At the rev-vdW-DF2 level, the band of the wag of CH2 bonded to two C (2 modes per cell) at the reacting site after the step Ru(EtCp)2 → C14H17Ru* + H* (Ru(EtCp)2 dissociates at a C-H bond of an ethyl's CH3) on clean Ir(111) (1.0 nm² surface cell) (remark: not checked against measurements; the product may have lower forms) shows an infrared band strength per cell for out-of-plane polarisation of 0.4 km/mol.
According to r²SCAN+rVV10, a dangling bond on an As atom back-bonded to one As, one Ga and one In, near the interface between Al2O3 and In0.5Ga0.5As(001) terminated by As (1.4 Å into the In0.5Ga0.5As from interface 2, the lower As-terminated (001) face of In0.5Ga0.5As against Al2O3, total charge 0, reaction: among the atoms of As-Cl + H2O, a step that breaks As-Cl, Al-O, Al-O and O-H and forms As-O, O-H, O-Al, Al-Cl and Al-O) (remark: one path at one site in one model; a more direct path may be much lower; an end point may not be fully relaxed; more than one step, with one saddle converged; the path dips below its start; not checked against measurements) has a forward reaction barrier of 1.79 eV.
According to r²SCAN+rVV10, a supported Zn cluster of 6 atoms on α-SiO2(101) (cristobalite) with 4.9 single SiOH/nm² (lowest-energy structure found, unreacted with the surface) (remark: this method missed its lab check; a larger cell may hold a lower, longer shape) has an energy to remove one atom from the cluster as an isolated adatom of 0.40 eV.
According to RPBE//r²SCAN+rVV10, the reaction SiHCl3(g) → SiHCl2* + Cl* (dissociative adsorption; SiHCl2 goes to the Ge atom and Cl to the Ga atom) at the two atoms of one dimer (bare Ge and bare Ga) on otherwise H-saturated Ge(001)(2×1) (2.56 nm² supercell) (remark: not checked against measurements) has a precursor-state adsorption energy before reaction (negative = bound) of 0.37 eV and a reaction energy ΔE, separated reactants → product of -0.53 eV.